DFT results

r²SCAN gives Ti2CrCoPt2Al2 in Pmmm (remark: doubtful: it includes the strain energy of another functional's geometry) an E_form of -0.7 eV per atom.
SevenNet-0 (machine-learned potential) gives BaIrF6 in R-3m an E_form of -2.4 eV per atom.
BEEF-vdW predicts that TiNbS4 in C2/m (remark: doubtful: it includes the strain energy of another functional's geometry) has an E_form of -1.0 eV per atom.
SCAN predicts that Na3ReH6 in Fm-3m (remark: doubtful: it includes the strain energy of another functional's geometry) has an E_form of -0.1 eV per atom.